Calculated properties

Compound, Symmetry, System, Functional, Remark, Result
wurtzite cuprous chloride(11-20) surface, P6_3mc, 3.8 Å film, LDA, doubtful: it includes the strain energy of another functional's geometry, surface energy 0.21 J/m2
indium aluminum oxide InAlO3, C2/m, "(1 0 0)-oriented surface, 18.9 Å film", PBE+D3(BJ), -, ionization energy 6.61 eV